Computed values

CoAg2Cu3Sn6 (P3m1) by v2-sregTM => density of states N(E) averaged over approximately EF ± 0.4 eV 0.431 states/eV per atom
B2 RuGa, -1.5% biaxial strain in the (001) plane by optB88-vdW => lowest zone-center optical phonon frequency (negative if imaginary) 214.2 cm⁻¹
FePt6Au (P4/mmm) by MACE-MPA-0 (machine-learned potential) => shear modulus (VRH average) 66.65 GPa, VRH Young's modulus 182.0 GPa, single-crystal elastic constant C11 282.3 GPa, single-crystal elastic constant C12 195.3 GPa, single-crystal elastic constant C13 193.8 GPa, single-crystal elastic constant C33 293.9 GPa
Ca4H6BrCl (#12), +1.5% uniaxial strain along [010] by MS0 (remark: doubtful) => effective mass of electrons 0.69 m₀